Calculated properties

α-Co(0001) surface (space group #194) (Co termination above Co) was studied in r2SCAN meta-GGA, where its tensile surface stress τ averaged over in-plane directions equals 1.9 N/m.
Within r2SCAN meta-GGA, the (001) surface of PrPt (space group Cmcm) (ending in PrPt over PrPt) is found to have a tensile surface stress τ averaged over in-plane directions of 1.2 N/m.
ZnPtAsO$_{6}$(10$\bar{1}$0) surface (space group #163) (AsO$_{2}$ (out of PtAsO$_{2}$) termination above 2 O, Pt (out of PtAsO$_{2}$) and 2 O) was studied in r2SCAN meta-GGA, where its tensile surface stress τ averaged over in-plane directions equals -1.1 N/m.
Within r2SCAN meta-GGA, S-phase MgCuAl$_{2}$(1 0 0) surface (MgCuAl$_{2}$ termination above MgCuAl$_{2}$) is found to have a tensile surface stress τ averaged over in-plane directions of 1.0 N/m.
Within r2SCAN meta-GGA, EuCuO$_{2}$(10$\bar{1}$1) surface (space group #166) (half a plane of Eu termination above O) is found to have a tensile surface stress τ averaged over in-plane directions of -0.4 N/m.
antiperovskite MgNi$_{3}$C(1 1 1) surface (half a plane of C termination above MgNi$_{3}$) was studied in r2SCAN meta-GGA, where its tensile surface stress τ averaged over in-plane directions equals 2.0 N/m.
Within r2SCAN+rVV10, TaS$_{4}$(1 1 $\bar{1}$) surface (space group #15) (3 S termination above S) is found to have a tensile surface stress τ averaged over in-plane directions of 0.0 N/m.
MgCo$_{2}$Si(1 1 0) surface (space group #123) (MgCo$_{2}$Si termination above MgCo$_{2}$Si) was studied in r2SCAN meta-GGA, where its tensile surface stress τ averaged over in-plane directions equals 2.1 N/m.
Within r2SCAN meta-GGA, ThB$_{4}$(2 1 1) surface (space group #127) (B termination above B and ThB$_{4}$) is found to have a tensile surface stress τ averaged over in-plane directions of 2.0 N/m.
Within r2SCAN meta-GGA, CuAgGa$_{4}$(1 0 0) surface (space group #123) (half a plane of CuGa$_{2}$ termination above AgGa$_{2}$) is found to have a tensile surface stress τ averaged over in-plane directions of 0.3 N/m.
Ruddlesden-Popper Sr$_{3}$Fe$_{2}$O$_{7}$(1 0 3) surface (half a plane of FeO termination above half a plane of Sr, O, half a plane of FeO and O) was studied in r2SCAN meta-GGA, where its tensile surface stress τ averaged over in-plane directions equals 0.4 N/m.
ordered Zr$_{0.5}$Ti$_{0.5}$(0 1 0) surface (space group #38) (Zr termination above Zr and 2 Ti) was studied in r2SCAN meta-GGA, where its tensile surface stress τ averaged over in-plane directions equals 2.4 N/m.